{"formula": "terbium oxyselenide (Tb2O2Se)", "sg": "P-3m1, no. 164", "xc": "r2SCAN+rVV10", "shear modulus [GPa]": 69, "Young's modulus [GPa]": 176}
{"formula": "CPbTh2", "sg": "P6_3/mmc, no. 194", "xc": "r2SCAN meta-GGA", "formation energy [eV/atom]": -0.50}
{"formula": "Cu2MgSiTe4", "sg": "I-42m, no. 121", "xc": "r2SCAN meta-GGA", "lattice thermal conductivity along a at 300 K by the Boltzmann equation in r2SCAN [W/(m K)]": 6.61, "lattice thermal conductivity along b at 300 K by the Boltzmann equation in r2SCAN [W/(m K)]": 6.61, "lattice thermal conductivity along c at 300 K by the Boltzmann equation in r2SCAN [W/(m K)]": 5.26, "free path beyond which half of the heat is carried at 300 K by the Boltzmann equation in r2SCAN [nm]": 111.1, "mean lattice thermal conductivity with one isotope of each element at 300 K by the Boltzmann equation in r2SCAN [W/(m K)]": 6.29, "share of the heat-carrying phonons' scattering that is by four-phonon collisions at 300 K by the Boltzmann equation in r2SCAN [%]": 16.6}
{"formula": "BiZn2O2(PO4)", "sg": "Pnma", "xc": "r2SCAN+rVV10", "density [g/cm³]": 6.40, "energy above competing phases [meV/atom]": 12, "cohesive energy [eV/atom]": 4.60}
{"formula": "Rb3In2Sb2", "sg": "Immm", "xc": "DFT (PBEsol)", "volume [Å³/atom]": 40.3}
{"formula": "SSeSn2", "sg": "Pmn2_1, no. 31", "case": "temperature: 300", "xc": "Boltzmann equation in r2SCAN+rVV10", "mean lattice thermal conductivity at 300 K by the Boltzmann equation in r2SCAN [W/(m K)]": 1.75, "lattice thermal conductivity in its worst direction at 300 K by the Boltzmann equation in r2SCAN [W/(m K)]": 0.78, "ratio of the best direction's lattice thermal conductivity to the worst's at 300 K by the Boltzmann equation in r2SCAN": 3.82, "mean width of the phonons, as a share of their frequency, at 300 K by the Boltzmann equation in r2SCAN [%]": 2.10, "share of the lattice thermal conductivity that is tunnelling between modes at 300 K by the Boltzmann equation in r2SCAN [%]": 4.00}
{"formula": "Ag4Br5Cu", "sg": "R3m, no. 160", "xc": "HSE06 hybrid DFT", "theoretical band gap [eV]": 2.00}
{"formula": "corundum-type vanadium(III) oxide", "sg": "R-3c, no. 167", "xc": "r2SCAN meta-GGA", "remark": "the magnetic order is undecided", "magnetic moment [μB/atom]": 0.00}
{"formula": "MgScTi(PO4)3", "sg": "R3c", "xc": "r2SCAN+U", "share of the heat-carrying phonons' scattering that is by four-phonon collisions at 300 K by the Boltzmann equation in r2SCAN+U [%]": 20.2}
{"formula": "Mn3Zn11", "sg": "Immm", "case": "(001) surface", "xc": "r2SCAN meta-GGA", "work function [eV]": 4.43}
{"formula": "GeInSe3", "sg": "P-31m, no. 162", "xc": "r2SCAN meta-GGA", "formation energy [eV/atom]": -0.52}
{"formula": "wurtz-stannite CdCu2S4Si", "case": "temperature: 300, mass of: Si, mass: 118.7", "xc": "Boltzmann equation in r2SCAN, with Si's mass set to 118.7", "mean lattice thermal conductivity at 300 K by the Boltzmann equation in r2SCAN, with one element's mass changed [W/(m K)]": 4.54, "lattice thermal conductivity in its best direction at 300 K by the Boltzmann equation in r2SCAN, with one element's mass changed [W/(m K)]": 5.09, "lattice thermal conductivity in its worst direction at 300 K by the Boltzmann equation in r2SCAN, with one element's mass changed [W/(m K)]": 3.89, "ratio of the best direction's lattice thermal conductivity to the worst's at 300 K by the Boltzmann equation in r2SCAN, with one element's mass changed": 1.31, "mean lattice thermal conductivity with one isotope of each element at 300 K by the Boltzmann equation in r2SCAN, with one element's mass changed [W/(m K)]": 4.58, "mean width of the phonons, as a share of their frequency, at 300 K by the Boltzmann equation in r2SCAN, with one element's mass changed [%]": 2.80}
{"formula": "Fe5Pd", "sg": "P4/mmm, no. 123", "xc": "r2SCAN meta-GGA", "volume [Å³/atom]": 12.5}
{"formula": "GaSbSe3", "sg": "Pnma, no. 62", "xc": "HSE06+D3", "magnetic moment [μB/atom]": 0.00}
{"formula": "N2STh2", "sg": "P-3m1, no. 164", "case": "temperature: 300, mass of: Th, mass: 91.2", "xc": "Boltzmann equation in r2SCAN+rVV10, with Th's mass set to 91.2", "share of the lattice thermal conductivity that is tunnelling between modes at 300 K by the Boltzmann equation in r2SCAN, with one element's mass changed [%]": 0.47, "share of the heat-carrying phonons' scattering that is by four-phonon collisions at 300 K by the Boltzmann equation in r2SCAN, with one element's mass changed [%]": 3.3, "free path beyond which half of the heat is carried at 300 K by the Boltzmann equation in r2SCAN, with one element's mass changed [nm]": 61.1, "lattice thermal conductivity along a at 300 K by the Boltzmann equation in r2SCAN, with one element's mass changed [W/(m K)]": 23.09, "lattice thermal conductivity along b at 300 K by the Boltzmann equation in r2SCAN, with one element's mass changed [W/(m K)]": 23.09, "lattice thermal conductivity along c at 300 K by the Boltzmann equation in r2SCAN, with one element's mass changed [W/(m K)]": 11.66}
{"formula": "AsCuGa2Se2", "sg": "I-4m2, no. 119", "xc": "r2SCAN meta-GGA", "formation energy [eV/atom]": -0.52}